Q: What does DFT-PBE give for zirconium tantalum boride (ZrTaB4) (P6/mmm, #191)?
A: The magnetic moment is 0.0 μB per atom.